First-principles data

WC-type niobium mononitride in P-6m2, ε_biaxial = -0.8%, strain plane (0001) / PBE / DOS within ~0.4 eV of EF: 0.121 states/eV per atom
Rb4MoSeS3 in R3m / PBE / calculated energy gap: 0.35 eV